At the DFT-PBEsol level, Ta substituting for Ti (site 2 of 3) in Ti10Ge7 [P-31m] (1 in 20) shows a ΔE_sub of 0.45 eV.